{"formula": "entrance-channel complex of the gas-phase NiCl2 + SiH2Cl2 → NiH(SiHCl2)Cl2 oxidative addition", "case": "S = 1", "xc": "ωB97X-D3(BJ)", "d(Si–H) for the bond broken by the reaction [angstrom]": 1.47, "Si-H Mayer bond order (bond broken by the reaction)": 0.95, "r(Ni–Si) for the bond made in the reaction [angstrom]": 3.52, "Mayer bond order of the new Ni–Si bond made by the reaction": 0.00, "r(Ni–H) for the bond made in the reaction [angstrom]": 3.75, "Mayer bond order of the new Ni–H bond made by the reaction": 0.00}
{"formula": "the gas-phase ligand exchange PtH3F3 + SiH4 → PtH4F2 + SiH3F", "xc": "ωB97X-D3(BJ)", "length of the reacting Si–H bond in the second reactant [angstrom]": 1.48, "MBO(Si–H) for the reacting bond in the second reactant": 0.96, "Hirshfeld charge of the silicon atom in the second reactant [e]": 0.29}
{"formula": "first intermediate in the aqueous oxidation of the Si-H bond of Si(CH3)3-H (a cluster model of hydrogen-rich SiC or SiCO) by HO2⁻", "case": "3 further explicit waters, etchant at 1 mol/L, multistep oxidation; at this point: adduct", "xc": "B3LYP-D4/C-PCM", "d(Si–H) for the bond to the leaving group [angstrom]": 1.666, "Si–O distance to the incoming group [angstrom]": 1.911, "entering group–reaction centre–leaving group bond angle [degrees]": 173}
{"formula": "second transition state in the aqueous cleavage of the Si-H bond of SiH(OH)2-H by water", "case": "3 further explicit waters, in pure water, associative path; at this point: Si-H breaks and H transfer", "xc": "B3LYP-D4/C-PCM", "d(Si–H) for the bond to the leaving group [angstrom]": 1.697, "magnitude of the unstable-mode frequency [cm⁻¹]": 970}
{"formula": "homogeneous gas-phase protolytic reaction between SiH2IN(CH3)2 and HI producing SiHI2N(CH3)2 and H2", "xc": "ωB97X-D3(BJ)", "Si–H interatomic distance for the bond that reacts in the first reactant [angstrom]": 1.48, "MBO of the reacting Si–H bond in reactant 1": 0.95, "Hirshfeld charge q_Si in reactant 1 [e]": 0.32, "length of the reacting H–I bond in the second reactant [angstrom]": 1.61, "MBO(H–I) for the reacting bond in the second reactant": 0.99}
{"formula": "gas-phase ligand-exchange reaction Si(OCH3)4 + GeH4 → SiH(OCH3)3 + GeH3OCH3", "xc": "ωB97X-D3(BJ)", "interatomic distance R(Si-H) of the newly created bond in the first product [angstrom]": 1.48, "first-product Mayer bond order for the newly created Si–H bond": 0.97, "Hirshfeld stockholder charge on the first product's silicon atom [e]": 0.50, "new Ge–O bond length in the second product [angstrom]": 1.78, "MBO(Ge–O) for the new bond in the second product": 0.99, "charge on the germanium centre in the second product by Hirshfeld partitioning [e]": 0.38}